{"compound": "Nd3NbO7", "space_group": "Pnma", "system": "at 600 K", "method": "r2SCAN", "phonon thermal conductivity [W m-1 K-1]": 1.7, "phonon thermal conductivity of the isotopically pure crystal [W m-1 K-1]": 1.7, "phonon thermal conductivity for a grain size of 100 nm [W m-1 K-1]": 1.6, "phonon thermal diffusivity [mm²/s]": 0.63, "constant-volume heat capacity [MJ/(m³ K)]": 2.68, "C_v-weighted anharmonic phonon linewidth as % of frequency": 7.6}
{"compound": "L12 Mn3Ir", "method": "r2SCAN", "phonon cutoff frequency [cm⁻¹]": 303, "mean vibrational frequency [cm⁻¹]": 181, "θ_D (from mean phonon frequency) [K]": 347, "maximum phonon gap width Δω_max [cm⁻¹]": 0, "ZPVE [meV/atom]": 33.6, "c_V(298 K) [kJ/(kg K)]": 0.261}
{"compound": "Zr2Se", "space_group": "Pnnm", "method": "r2SCAN", "rms displacement of Zr along the a axis at 298 K [Å]": 0.070, "rms displacement of Zr along the b axis at 298 K [Å]": 0.069, "Zr c-axis RMS displacement at 298 K [Å]": 0.069, "rms displacement of Se along the a axis at 298 K [Å]": 0.070, "rms displacement of Se along the b axis at 298 K [Å]": 0.074, "Se c-axis RMS displacement at 298 K [Å]": 0.067}
{"compound": "Ga2Se2S", "space_group": "Cc", "method": "r2SCAN with spin–orbit coupling", "intrinsic Seebeck coefficient along the direction of highest electrical conductivity at 900 K [uV/K]": -512, "Seebeck coefficient S of the undoped material at 900 K along the axis of second-highest conductivity [uV/K]": -767, "intrinsic S at T = 900 K along the principal axis with the smallest σ [uV/K]": -876}
{"compound": "Ba2SrSnS4", "space_group": "Imma", "system": "CB electrons", "method": "r2SCAN with spin–orbit coupling", "thermoelectric power (TEP) at 600 K with doping of 1e+18 per cubic centimetre [uV/K]": -535, "thermoelectric power (TEP) at 600 K with doping of 1e+19 per cubic centimetre [uV/K]": -342, "thermoelectric power (TEP) at 600 K with doping of 1e+20 per cubic centimetre [uV/K]": -182, "thermoelectric power (TEP) at 600 K with doping of 1e+21 per cubic centimetre [uV/K]": -79}
{"compound": "Er3GaS6", "space_group": "Cmc21", "method": "r2SCAN", "maximum TSM electromechanical coupling k² [%]": 0.3, "largest effective transverse piezoelectric coefficient of a clamped film [C/m²]": 0.24, "maximum energy harvesting figure of merit [GPa]": 0.5}
{"compound": "vacancy-ordered double perovskite cesium hafnium iodide", "system": "holes in the valence band", "method": "r2SCAN with spin–orbit coupling", "maximum PF/τ at 300 K [×10¹⁰ W/(m K² s)]": 19, "maximum PF/τ at 600 K [×10¹⁰ W/(m K² s)]": 45, "maximum PF/τ at 900 K [×10¹⁰ W/(m K² s)]": 57}
{"compound": "GeNb(PO4)3", "space_group": "R3c", "method": "r2SCAN", "hull distance [meV/atom]": 1, "E_coh [eV/atom]": 5.61, "density [g cm⁻³]": 3.33}